Computed values

[optB88-vdW] AgYF2I2 (R3m): mean electron mass = 2.85 m_e